DFT results

1. Sc$_{2}$Se$_{2}$Te (Immm): GGA-PBEsol lowest zone-centre optic mode frequency (negative when imaginary) 48.09 1/cm
2. CrNi$_{5}$ (P4/mmm): MEAM (force field) lowest zone-centre optic mode frequency (negative when imaginary) 106.5 1/cm